DFT results

the aqueous cleavage of the Si-O bond of SiF3-OSiF3 (a cluster model of SiO2) by acid hydrolysis with H3O⁺, 3 further explicit waters, etchant at 1 mol/L, associative path by r²SCAN-D4/SMD//B3LYP-D4 (remark: this method missed its lab check; the change with temperature is unreliable; probably too high, as the hydronium must stay beside the bond) -> log10 of the pseudo-first-order Eyring rate constant per bond in s⁻¹ at 80 °C and 1 mol/L etchant 2.5, log10 of the pseudo-first-order Eyring rate constant per bond in s⁻¹ at 160 °C and 1 mol/L etchant 2.5
the aqueous cleavage of the In-As bond of InCl2(H2O)-AsH2 (a cluster model of InAs) by HF, 3 further explicit waters, etchant at 1 mol/L, a path on which the metal first binds the new group by r²SCAN-D4/SMD//B3LYP-D4 (remark: this method missed its lab check; the change with temperature is unreliable; the metal has fewer neighbors than in many solids, so may react far more easily than its film; the metal may hold too few waters; ωB97M-V's barriers on metals are below measured ones) -> log10 of the pseudo-first-order Eyring rate constant per bond in s⁻¹ at 80 °C and 1 mol/L etchant 3.1
the aqueous cleavage of the Ga-N bond of Ga(OH)2(H2O)-NH2 (a cluster model of GaN) by OH⁻, 3 further explicit waters, etchant at 1 mol/L, hydrolysis by LC-ωPBE-D3(BJ)/SMD//B3LYP-D4 (remark: this method missed its lab check; the change with temperature is unreliable; the metal has fewer neighbors than in many solids, so may react far more easily than its film; the metal may hold too few waters; ωB97M-V's barriers on metals are below measured ones) -> log10 of the pseudo-first-order Eyring rate constant per bond in s⁻¹ at 80 °C and 1 mol/L etchant 9.7
Si–C bond cleavage by aqueous HF₂⁻ in the low-k organosilicate cluster model Si(OH)₃-CH₃, 3 further explicit waters, etchant at 1 mol/L, associative path by PBE0-D3(BJ)/SMD//B3LYP-D4 (remark: this method missed its lab check; the change with temperature is unreliable; B3LYP-D4 and ωB97M-V disagree, so the saddle may be misplaced) -> log10 of the pseudo-first-order Eyring rate constant per bond in s⁻¹ at 80 °C and 1 mol/L etchant -11.7
peracetic acid-mediated oxidation of the Si–H bond of SiH(GeH₃)F-H (a molecular model of SiGe) in water, 3 further explicit waters, etchant at 1 mol/L, multistep oxidation by PBE0-D3(BJ)/SMD//B3LYP-D4 (remark: this method missed its lab check; the change with temperature is unreliable) -> log10 of the pseudo-first-order Eyring rate constant per bond in s⁻¹ at 80 °C and 1 mol/L etchant 0.5
the aqueous cleavage of the Si-F bond of SiH(SiH3)2-F (a cluster model of silicon after a halogen's etch) by water, 3 further explicit waters, in pure water, associative path by ωB97M-V/C-PCM//B3LYP-D4 (remark: this method missed its lab check; the change with temperature is unreliable) -> log₁₀(k_TST/s⁻¹) per bond (pure H₂O, 80 °C) -0.2, log₁₀(k_TST/s⁻¹) per bond (pure H₂O, 160 °C) 0.6
aqueous SiH₂(OH)-GeH₃ + F⁻ reaction (Si–Ge cleavage, SiGe cluster model), 3 further explicit waters, etchant at 1 mol/L, associative path by DLPNO-CCSD(T)/CBS//B3LYP-D4 plus ωB97M-V/SMD solvation (remark: this method missed its lab check; the change with temperature is unreliable; rough, as its top isn't a saddle; ωB97M-V's barriers for Ge and SiGe are far above those from measured etch rates) -> log10 of the pseudo-first-order Eyring rate constant per bond in s⁻¹ at 80 °C and 1 mol/L etchant 3.7
oxidation of the Ga–As bond in the GaAs cluster model GaCl₂(H₂O)-AsH₂ by H₂O₂ in aqueous solution, 3 further explicit waters, etchant at 1 mol/L, multistep oxidation by ωB97M-V/C-PCM//B3LYP-D4 (remark: this method missed its lab check; the change with temperature is unreliable; B3LYP-D4 and ωB97M-V disagree, so the saddle may be misplaced; probably too high, as this functional overestimates saddles with a long O-O bond; the metal has fewer neighbors than in many solids, so may react far more easily than its film; the metal may hold too few waters; ωB97M-V's barriers on metals are below measured ones) -> log10 of the pseudo-first-order Eyring rate constant per bond in s⁻¹ at 80 °C and 1 mol/L etchant -3.7
aqueous cleavage of the Si-O bond of Si(OH)3-OAl(OH)3⁻ (a cluster model of a silicate of Al) by F⁻, 3 further explicit waters, etchant at 1 mol/L, associative path by PBE0-D3(BJ)/SMD//B3LYP-D4 (remark: this method missed its lab check; the change with temperature is unreliable; continuum solvation is poor at so high a charge; the metal has fewer neighbors than in many solids, so may react far more easily than its film; the metal may hold too few waters; forms with a further bridge, which can be much lower, were left out) -> log10 of the pseudo-first-order Eyring rate constant per bond in s⁻¹ at 80 °C and 1 mol/L etchant -3.6
Si–C bond cleavage in the SiC or SiCO cluster model Si(OH)₂F-CH₂SiH₃ by OH⁻ in aqueous solution, 3 further explicit waters, etchant at 1 mol/L, associative path by DLPNO-CCSD(T)/CBS//B3LYP-D4 plus ωB97M-V/SMD solvation (remark: this method missed its lab check; the change with temperature is unreliable) -> log10 of the pseudo-first-order Eyring rate constant per bond in s⁻¹ at 80 °C and 1 mol/L etchant -4.4
the aqueous cleavage of the Si-O bond of Si(OH)3-OSiH3 (a cluster model of SiO2) by H2O2 (keeping its O-O bond), 3 further explicit waters, etchant at 1 mol/L, associative path by LC-ωPBE-D3(BJ)/SMD//B3LYP-D4 (remark: this method missed its lab check; the change with temperature is unreliable) -> log10 of the pseudo-first-order Eyring rate constant per bond in s⁻¹ at 80 °C and 1 mol/L etchant -3.1
the aqueous cleavage of the Y-O bond of Y(OH)2(H2O)-OSi(OH)3 (a cluster model of a silicate of Y) by F⁻, 3 further explicit waters, etchant at 1 mol/L, a path on which the metal first binds the new group by LC-ωPBE-D3(BJ)/SMD//B3LYP-D4 (remark: this method missed its lab check; the change with temperature is unreliable; rough, as its top isn't a saddle; the metal has fewer neighbors than in many solids, so may react far more easily than its film; the metal may hold too few waters; ωB97M-V's barriers on metals are below measured ones; forms with a further bridge, which can be much lower, were left out) -> log10 of the pseudo-first-order Eyring rate constant per bond in s⁻¹ at 80 °C and 1 mol/L etchant 7.4
neutral hydrolysis of the Ge-F bond of [GeF₄-F]⁻ in water, 3 further explicit waters, in pure water, associative path by PBE0-D3(BJ)/SMD//B3LYP-D4 (remark: this method missed its lab check; the change with temperature is unreliable) -> log₁₀(k_TST/s⁻¹) per bond (pure H₂O, 80 °C) 4.6, log₁₀(k_TST/s⁻¹) per bond (pure H₂O, 160 °C) 6.1
the aqueous cleavage of the Si-C bond of Si(OH)3-CH2Cl (a cluster model of a low-k film, as made or after a plasma) by acid hydrolysis with H3O⁺, 3 further explicit waters, etchant at 1 mol/L, direct path with no adduct by LC-ωPBE-D3(BJ)/SMD//B3LYP-D4 (remark: this method missed its lab check; the change with temperature is unreliable; probably too high, as the hydronium must stay beside the bond) -> log10 of the pseudo-first-order Eyring rate constant per bond in s⁻¹ at 80 °C and 1 mol/L etchant -18.6, log10 of the pseudo-first-order Eyring rate constant per bond in s⁻¹ at 160 °C and 1 mol/L etchant -14.7
Si(OH)₃-SiH₃ + H2O (aqueous Si–Si cleavage assisted by H2NCH2CH2NH2, Si cluster model), 3 further explicit waters, etchant at 1 mol/L, associative path by r²SCAN-D4/SMD//B3LYP-D4 (remark: this method missed its lab check; the change with temperature is unreliable) -> log10 of the pseudo-first-order Eyring rate constant per bond in s⁻¹ at 80 °C and 1 mol/L etchant 5.2
aqueous cleavage of the Zn-O bond of Zn(OH)(H2O)2-OIn(OH)2(H2O) (a cluster model of an oxide of In, Ga, Zn or Sn, such as IGZO or ITO) by water, 3 further explicit waters, in pure water, hydrolysis by PBE0-D3(BJ)/SMD//B3LYP-D4 (remark: this method missed its lab check; the change with temperature is unreliable; the metal has fewer neighbors than in many solids, so may react far more easily than its film; the metal may hold too few waters; ωB97M-V's barriers on metals are below measured ones; forms with a further bridge, which can be much lower, were left out) -> log₁₀(k_TST/s⁻¹) per bond (pure H₂O, 80 °C) 6.7, log₁₀(k_TST/s⁻¹) per bond (pure H₂O, 160 °C) 6.5
aqueous cleavage of the Si-O bond of Si(CH2NH2)(OH)2-OSiH3 (a cluster model of a low-k film or a silane's monolayer) by HF, 3 further explicit waters, etchant at 1 mol/L, associative path by PBE0-D3(BJ)/SMD//B3LYP-D4 (remark: this method missed its lab check; the change with temperature is unreliable) -> log10 of the pseudo-first-order Eyring rate constant per bond in s⁻¹ at 80 °C and 1 mol/L etchant 4.9
the aqueous cleavage of the Ga-As bond of Ga(OH)2(H2O)-AsH2 (a cluster model of GaAs) by acid hydrolysis with H3O⁺, 2 further explicit waters, etchant at 1 mol/L, hydrolysis by ωB97M-V/C-PCM//B3LYP-D4 (remark: this method missed its lab check; the change with temperature is unreliable; the metal has fewer neighbors than in many solids, so may react far more easily than its film; the metal may hold too few waters; ωB97M-V's barriers on metals are below measured ones) -> log10 of the pseudo-first-order Eyring rate constant per bond in s⁻¹ at 80 °C and 1 mol/L etchant -0.1, log10 of the pseudo-first-order Eyring rate constant per bond in s⁻¹ at 160 °C and 1 mol/L etchant 2.3
aqueous SiH₂(SiH₃)-H + OH⁻ reaction (Si-H cleavage, Si cluster model), 3 further explicit waters, etchant at 1 mol/L, associative path by ωB97M-V/C-PCM//B3LYP-D4 (remark: this method missed its lab check; the change with temperature is unreliable) -> log10 of the pseudo-first-order Eyring rate constant per bond in s⁻¹ at 80 °C and 1 mol/L etchant 2.1
oxidation of the Si–Ge linkage in the SiGe model compound SiH(SiH₃)₂–GeH₃ with AcOOH in H2O, 3 further explicit waters, etchant at 1 mol/L, one-step oxidation by r²SCAN-D4/SMD//B3LYP-D4 (remark: this method missed its lab check; the change with temperature is unreliable; ωB97M-V's barriers for Ge and SiGe are far above those from measured etch rates) -> log10 of the pseudo-first-order Eyring rate constant per bond in s⁻¹ at 80 °C and 1 mol/L etchant -1.2
the aqueous oxidation of the Si-H bond of Si(OSiH3)3-H (a cluster model of silicon's native oxide) by H2O2 with F⁻, 3 further explicit waters, etchant at 1 mol/L, its parts already together, multistep oxidation by PBE0-D3(BJ)/SMD//B3LYP-D4 (remark: this method missed its lab check; the change with temperature is unreliable) -> decadic logarithm of the Eyring–Polanyi rate per bond in s⁻¹ at 80 °C with the pre-formed etchant complex at 1 mol dm⁻³ -2.0
the aqueous cleavage of the Si-O bond of SiF3-OSi(OH)F2 (a cluster model of SiO2) by HF with H3O⁺, 3 further explicit waters, etchant at 1 mol/L, its parts already together, associative path by r²SCAN-D4/SMD//B3LYP-D4 (remark: this method missed its lab check; the change with temperature is unreliable) -> decadic logarithm of the Eyring–Polanyi rate per bond in s⁻¹ at 80 °C with the pre-formed etchant complex at 1 mol dm⁻³ 5.6
oxidation of the germanium model compound GeH(GeH₃)₂–GeH₃ at its Ge–Ge bond by the HO₂⁻ anion in water, 3 further explicit waters, etchant at 1 mol/L, one-step oxidation by LC-ωPBE-D3(BJ)/SMD//B3LYP-D4 (remark: this method missed its lab check; the change with temperature is unreliable; ωB97M-V's barriers for Ge and SiGe are far above those from measured etch rates) -> log10 of the pseudo-first-order Eyring rate constant per bond in s⁻¹ at 80 °C and 1 mol/L etchant -10.8
H₃PO₄ attack in aqueous solution that breaks the Si–Si bond of the silicon model compound SiH₃-SiH₃, 3 further explicit waters, etchant at 1 mol/L, direct path with no adduct by LC-ωPBE-D3(BJ)/SMD//B3LYP-D4 (remark: this method missed its lab check; the change with temperature is unreliable) -> log10 of the pseudo-first-order Eyring rate constant per bond in s⁻¹ at 80 °C and 1 mol/L etchant -9.7, log10 of the pseudo-first-order Eyring rate constant per bond in s⁻¹ at 160 °C and 1 mol/L etchant -7.2